DFT results

Al11Ni4Co5 (space group R-3m) by r²SCAN -> net magnetic moment 0.00 μB per atom
Ca8Ba4H21F3 (space group P321) by r²SCAN -> net magnetic moment 0.00 μB per atom
Co2ScSi2 (space group I4/mmm) by r²SCAN -> net magnetic moment 0.00 μB per atom
Pt7Ge (space group I-42m) by r²SCAN -> net magnetic moment 0.00 μB per atom
AlMo31O48 (space group R3) by r2SCAN+U -> net magnetic moment 0.04 μB per atom
lithium nitrate (LiNO3) (space group R-3) by r2SCAN+rVV10 -> net magnetic moment 0.00 μB per atom
SnInI3 (space group Pnma) by r2SCAN+rVV10 -> net magnetic moment 0.00 μB per atom
copper bismuth oxide (Bi2CuO4) (space group P42/mbc) by r²SCAN -> net magnetic moment 0.00 μB per atom
MnNi3O6 (space group R3) by r2SCAN+U -> net magnetic moment 0.10 μB per atom
Ba8K3CsO10 (space group P-3m1) by r2SCAN+rVV10 -> net magnetic moment 0.00 μB per atom
Ti4BiY3O14 (space group C2/c) by PBEsol -> net magnetic moment 0.00 μB per atom
In2GeS4 (space group Imma) by r2SCAN+rVV10 -> net magnetic moment 0.00 μB per atom